Computed values

According to r2SCAN, Co3Ni2Be5 (space group P4/mmm) (no spin) has an incompressibility of 208 GPa.
According to r²SCAN+rVV10, Na2SiO3 (space group Cmc21) has an incompressibility of 71 GPa.
According to r²SCAN+rVV10, La(CN2)Cl (space group No. 11) has an incompressibility of 86 GPa.
At the r²SCAN+rVV10 level, Sr2Pb (space group No. 225) shows an incompressibility of 26 GPa.
At the r2SCAN level, SrAu2 (space group No. 227) shows an incompressibility of 71 GPa.
According to r²SCAN+rVV10, Cs2SiTeO6 (space group No. 163) has an incompressibility of 35 GPa.
According to r2SCAN, TaWRe (space group No. 99) has an incompressibility of 305 GPa.
According to r2SCAN, Ag3Ga (space group P63/mmc) has an incompressibility of 99 GPa.
According to PBE, TiAl3-type TaGa3 has an incompressibility of 127 GPa.
At the r2SCAN level, Rh2VGe (space group No. 139) shows an incompressibility of 223 GPa.
According to r2SCAN, LiNd2OsO6 (space group P21/c) has an incompressibility of 123 GPa.
According to r²SCAN+rVV10, Li2SrGeTe4 (space group No. 121) has an incompressibility of 30 GPa.
According to r2SCAN, Pr2Fe2O3S2 (space group No. 139) has an incompressibility of 97 GPa.
At the r2SCAN level, BaCdGeS4 (space group No. 82) shows an incompressibility of 31 GPa.
According to PBE, BeCrBO4 (space group No. 12) has an incompressibility of 214 GPa.
At the r2SCAN level, Th4Pa3Ru3 (space group No. 186) shows an incompressibility of 90 GPa.